Calculated properties

| Compound | Space group | System | Theory | Remark | Result | experiment |
|---|---|---|---|---|---|---|
| MgGeP2O8 | C2/m, #12 | - | SevenNet-0 (machine-learned potential) | - | shear modulus (Hill average) 62.31 GPa; Young's modulus (Hill average) 149.9 GPa; Poisson's ratio (Hill average) 0.203; longitudinal speed of sound in a polycrystal 6.790 km/s; transverse speed of sound in a polycrystal 4.146 km/s; elastic Debye temperature 613.8 K | - |
| Al4PAs3 | Amm2, #38 | - | PET-OMAD-S (machine-learned potential) | - | shear modulus (Hill average) 37.17 GPa; Young's modulus (Hill average) 94.91 GPa; Poisson's ratio (Hill average) 0.277; Vickers hardness (empirical estimate) 5.613 GPa; longitudinal speed of sound in a polycrystal 5.957 km/s; transverse speed of sound in a polycrystal 3.310 km/s | - |
| cubic BaSnO3 | - | - | r²SCAN+rVV10 | - | calculated band gap 1.60 eV | band gap = 3.0 eV (perovskite, approximate) |
| Sn2Si7Ge | Cm, #8 | - | DFT-PBEsol | - | formation energy 0.08 eV/atom | - |
| V2FeW | P4/mmm, #123 | - | WC | - | volume 13.0 Å³/atom | - |
| Ni3RhSi8 | Pm-3m, #221 | - | PET-OMAD-S (machine-learned potential) | - | volume 13.5 Å³/atom | - |
| MgLa2GeO6 | R-3 | - | HSE12+SOC | - | volume 11.6 Å³/atom | - |
| HfW2SiC4 | P3m1, #156 | - | r²SCAN+rVV10 | - | formation energy 0.18 eV/atom | - |
| thortveitite-type Sc2Ge2O7 | - | ε_biax = +3% in the (100) plane, all other strains zero | HSE06+BSE | - | binding energy of the lowest direct exciton 0.860 eV; energy of the lowest bright exciton 5.080 eV; refractive index at 589 nm with excitons 1.968 | unstrained Sc2Ge2O7 (C2/m): refractive index = 1.847 |
| YGe2 | Fddd, #70 | - | DFT-r2SCAN | - | lattice constant a 5.610 Å; lattice constant b 5.605 Å; lattice constant c 16.55 Å; density 5.977 g/cm³; mean distance to the nearest neighbour 2.706 Å; mean distance from Ge to its 3 nearest neighbours 2.540 Å | - |
| RbKZn2Sb2 | P-3m1, #164 | - | DFT-HSE06 | - | calculated band gap 1.33 eV | - |
| FeCo2Pt | P4/mmm | - | DFT-PBEsol | - | density of states within about 0.2 eV of the Fermi level 1.020 states/eV per atom; mean Fermi velocity 3.234 10⁵ m/s; spin polarisation near the Fermi level -45.48 %; shear modulus (Hill average) 112.1 GPa; Young's modulus (Hill average) 288.4 GPa; elastic constant C11 318.1 GPa | - |
| Ca2GeSiN4 | I-4, #82 | - | DFT-r2SCAN | - | volume 12.5 Å³/atom | - |
| Y2Ir2Cu | Immm, #71 | - | DFT-r2SCAN | - | formation energy -0.73 eV/atom | - |
| tetragonal BaMoO4 | - | - | DFT-r2SCAN | - | lowest optical phonon at the zone centre (negative if imaginary) 77.14 cm⁻¹; mean lattice thermal conductivity at 300 K 2.599 W/(m K); lattice thermal conductivity across the c axis at 300 K 2.770 W/(m K); lattice thermal conductivity along the c axis at 300 K 2.256 W/(m K); mean lattice thermal conductivity at 300 K with a single isotope of each element 2.618 W/(m K) | - |
| VSe2 | R-3m, #166 | - | r²SCAN+D3(BJ) | without LO-TO splitting | highest zone-center phonon 321 cm-1 | - |
| CaIrB | P-6m2, #187 | - | N12 | - | resistivity times mean free path, ρλ (in the basal plane) 11.35 10⁻¹⁶ Ω m²; resistivity times mean free path, ρλ (along c) 30.98 10⁻¹⁶ Ω m²; Poisson's ratio (Hill average) 0.352; longitudinal speed of sound in a polycrystal 4.601 km/s; transverse speed of sound in a polycrystal 2.201 km/s; elastic Debye temperature 290.4 K | - |
| Al8PAs6Sb | R3m, #160 | - | DFT-HSE06 | - | calculated band gap 0.98 eV | - |
| BaCaCu4In2 | Pmm2, #25 | - | DFT-HSE06 | - | calculated band gap 0.00 eV | - |
| CrSnO2 | P63/mmc, #194 | (11-20) in-plane biaxial strain of +1.5% | HISS | - | density of states within about 0.2 eV of the Fermi level 0.079 states/eV per atom; spin polarisation near the Fermi level -1.55 %; largest spin moment on one atom 2.667 μB; energy relative to the unstrained cell 5.673 meV/atom; mean in-plane stress, positive in tension 5.026 GPa | - |
| MoRh | P-6m2, #187 | - | DFT-r2SCAN | - | density 11.37 g/cm³; mean distance to the nearest neighbour 2.724 Å; lattice constant a 2.754 Å; lattice constant c 4.423 Å; mean distance from the Rh site to its 12 nearest neighbours 2.739 Å | - |
| Ba2CdSe2F2 | P-4m2, #115 | - | DFT (LDA) | - | bulk modulus 58 GPa | - |
| orthorhombic SrCuO2 | - | under 2.5 GPa pressure | optB88-vdW | - | density of states within about 0.2 eV of the Fermi level 0.176 states/eV per atom | - |
| Ga3B2As5 | Imm2, #44 | - | PET-OMat-S+D3(BJ) (machine-learned potential) | without LO-TO splitting | highest zone-center phonon 604 cm-1 | - |